Crystal  Space group  Case  Functional  Remark  Result  experimental value
rock-salt ZnO  -  -  PBE+D3(BJ)  doubtful  calculated energy gap 0.88 eV  ZnO (P63mc): band gap 3.37 eV (300 K)
AlInSc2N4  R-3m  (0001) plane strained biaxially by +2.4%  PBE  -  effective mass of electrons 0.54 m_0  -
bcc Ti  -  -  RPBE  -  electronic DOS in a window of about ±0.2 eV centered on the Fermi energy 2.163 states/eV per atom; mean Fermi velocity ⟨v_F⟩ 3.098 10⁵ m/s  -
beta-SnF2  P212121  -  r²SCAN  doubtful: it includes the strain energy of another functional's geometry  ΔE_f -2.40 eV per atom  SnF2 (monoclinic, C2/c): formation enthalpy -649 kJ/mol
SnCu2S3  Cm  Cm ordering  revTPSS  -  electronic DOS in a window of about ±0.4 eV centered on the Fermi energy 0.339 states/eV per atom  -
Ta2NbTiSi8  C222  (010) plane strained biaxially by -1.2%  r²SCAN  -  calculated energy gap 0.00 eV  -
Sn2Si3  Cm  +2% (001) biaxial strain, out-of-plane dimension fixed  PET-OMat-S (machine-learned potential)  -  strain energy 8.608 meV atom⁻¹; half-trace of the in-plane stress tensor (compression negative) 2.522 GPa  -
CoCr3As4  P2/m  -  revPBE  -  total magnetic moment per atom 0.91 Bohr magnetons per atom  -
Zr3HfO8  P-4m2  (001) plane strained biaxially by +3%  PBEsol  -  lattice parameter a 3.685 angstrom; lattice constant c 10.22 angstrom; crystal density 6.940 g/cm³; mean distance to the closest neighbouring atom 2.099 angstrom; minimum first-shell distance around O 2.092 angstrom; maximum first-shell bond length around oxygen 2.102 angstrom  -
MnTiLa2S6  Fm-3m  -  SevenNet-l3i5 (machine-learned potential)  -  volume 20.3 Å³ per atom  -
GaIn2P3  I-4m2  -  PET-MAD-S 1.6 (machine-learned potential)  -  K_0 69 GPa  -
GeSiO4  Cmmm  +2.4% uniaxial strain along [001], other dimensions held  PBEsol  without LO-TO splitting  top zone-centre optical mode 850 cm-1  -
zinc-blende SnC  -  -  PBE  -  Poisson's ratio from the Hill-averaged bulk and shear moduli 0.217; empirically estimated Vickers hardness 12.83 GPa; longitudinal sound speed in the polycrystalline material 5.974 km/s; polycrystalline shear wave velocity 3.591 km/s; Debye characteristic temperature from elastic data 464.8 K  -
Al2PAs  R3m  -  PBEsol  -  calculated direct band gap 2.123 eV  -
AlAgNiRu  F-43m  -  SevenNet-0 (machine-learned potential)  -  K_0 138 GPa  -
Hf2SnO6  P-3m1  on the lattice of Hf2TiO6  PBE  -  hole effective mass m_h* harmonically averaged over directions 0.940 m_0  -